Calculated properties

## Ag6CaO8 in Fm-3m, cubic
r²SCAN results
mean Bader charge (Ag): 1.00 e
mean Bader charge (Ca): 1.62 e
mean Bader charge (O): -0.95 e